DD-RSH-CAM with spin-orbit coupling run on NaSr6O6F in R-3, No. 148 finished: calculated DD-RSH-CAM minimum direct gap minus fundamental gap = 0.04 eV
r²SCAN run on Cd3Zn7Al4Se15 in P1 finished: calculated band gap Eg = 2.32 eV
r2SCANh run on PdCd7P16 in P1, No. 1 finished: heat of formation = -0.18 eV per atom
r²SCAN run on Pd5B in P2_1/c, No. 14 finished: cell volume per atom = 13.8 Å³ per atom